{"compound": "YSH", "space_group": "P-6m2", "system": "(11-20) biaxial strain, ε_∥ = +1.6%, ε_⊥ = 0", "method": "PBEsol", "strain energy [meV per atom]": 5.379, "mean in-plane stress σ_∥ (positive = tensile) [GPa]": 3.712}
{"compound": "HfTi2InB", "space_group": "P4/mmm", "method": "BEEF-vdW", "C33 [GPa]": 303.8, "C44 [GPa]": 69.81, "Poisson's ratio (Hill)": 0.208, "v_L (polycrystal) [km s⁻¹]": 5.666, "S-wave velocity of the polycrystalline material [km s⁻¹]": 3.442, "θ_D^el [K]": 436.7}
{"compound": "Ga2AlB3N2P4", "space_group": "Cm", "system": "+0.75% biaxial strain in the (001) plane", "method": "r2SCANh", "theoretical energy band gap [eV]": 1.03}
{"compound": "K2LiScI3Br3", "space_group": "Cm", "method": "HSE06", "theoretical energy band gap [eV]": 3.60}